Calculated properties

At the PET-OMat-S (machine-learned potential) level, ordered Mg₀.₅Zn₀.₅TiO₃ [R3, no. 146] shows a ΔE_mix vs. R3̄ ZnTiO₃ and R3̄ MgTiO₃ of -2.580 meV/atom.